Computed values

MFM capacitor at V = 0 (film: Pca21 ZrO2 (001), both electrodes: Pd (111)), 8 cation planes thick, fcc Pd strained to fit the film, abrupt single-domain model, polarization counted from cubic fluorite by r²SCAN+rVV10 (remark: this method missed its lab check; the electrode is strained by up to 5.9%; includes any change in the interface's bonding) => electron barrier change ΔΦ_n upon polarization switching (away from the electrode minus toward it) -0.68 eV, effective screening length λ_eff -0.048 angstrom